Within r2SCAN meta-GGA, monoclinic Li4NiCr3O8 (C2/m, No. 12) is found to have a density of 4.47 g/cm3, an energy relative to competing phases of 4 meV per atom, a cohesive energy of 4.97 eV per atom and a N(EF) of 0.14 per eV per atom. Within r²SCAN+rVV10, orthorhombic NbO2F (Pmma, No. 51) is found to have a density of 4.01 g/cm3 and a cohesive energy of 6.42 eV per atom. When NbO2F (cubic, Pm-3m) is measured, the density is 4 g/cm³ (298 K). shandite Rh3Sn2S2 (R-3m, No. 166) was studied in r2SCAN meta-GGA, where its density equals 8.14 g/cm3, its cohesive energy equals 4.66 eV per atom and its N(EF) equals 0.53 per eV per atom. Measurements on it find a density of 8.243 g/cm³ (trigonal, X-ray density). Within DFT (PBE), LiSr2AlSn2 (Pmc21) is found to have a density of 4.44 g/cm3, an energy relative to competing phases of -19 meV per atom, a cohesive energy of 2.97 eV per atom and a N(EF) of 0.17 per eV per atom. Within r²SCAN+U, cubic perovskite BaFeO3 is found to have a density of 6.44 g/cm3, an energy relative to competing phases of 47 meV per atom and a N(EF) of 0.17 per eV per atom. Measurements on BaFeO3 (perovskite type) find a density of 6.303 g/cm³ (X-ray cell volume). Within r²SCAN+rVV10, tetragonal Bi2PoO2 (I4/mmm, No. 139) is found to have a density of 10.54 g/cm3, an energy relative to competing phases of 13 meV per atom, a cohesive energy of 3.59 eV per atom and a N(EF) of 0.07 per eV per atom. orthorhombic CsCr2F6 (Imma, No. 74) was studied in PBE+U, where its density equals 3.82 g/cm3. Within r2SCAN meta-GGA, orthorhombic CePd3Si2 (Imma, No. 74) is found to have a density of 8.30 g/cm3, an energy relative to competing phases of 85 meV per atom, a cohesive energy of 5.08 eV per atom and a N(EF) of 0.54 per eV per atom. Within DFT (PBEsol), orthorhombic KIn2F7 (Cmmm, No. 65) is found to have a density of 4.89 g/cm3. As measured, KIn2F7 (P21/m) has a density of 4.58 g/cm³ (single crystal, measured density). tetragonal MoB was studied in r2SCAN meta-GGA, where its density equals 8.58 g/cm3, its energy relative to competing phases equals -106 meV per atom and its N(EF) equals 0.32 per eV per atom. In experiments on it, the density is 8.8 g/cm³ (α). orthorhombic BaCa6Cu (Cmcm, No. 63) was studied in DFT (PBE), where its density equals 2.28 g/cm3, its cohesive energy equals 2.12 eV per atom and its N(EF) equals 1.32 per eV per atom. Within DFT (PBE), La2Pt4Bi (P4/mmm) is found to have a density of 12.83 g/cm3, an energy relative to competing phases of 77 meV per atom, a cohesive energy of 5.64 eV per atom and a N(EF) of 0.56 per eV per atom. LiOsF6 (R-3) was studied in r2SCAN meta-GGA, where its density equals 5.15 g/cm3, its energy relative to competing phases equals -122 meV per atom and its cohesive energy equals 4.24 eV per atom. Within r²SCAN+U, tetragonal SrCo2V2O8 (I41cd, No. 110) is found to have a density of 4.55 g/cm3 and an energy relative to competing phases of -11 meV per atom. Within r²SCAN+rVV10, triclinic Pb5Bi2O8 (P1, No. 1) is found to have a density of 8.77 g/cm3 and a cohesive energy of 4.12 eV per atom. Within r2SCAN meta-GGA, tetragonal Li3GaSn2 (I41/amd, No. 141) is found to have a density of 4.81 g/cm3, an energy relative to competing phases of 26 meV per atom, a cohesive energy of 2.69 eV per atom and a N(EF) of 0.24 per eV per atom.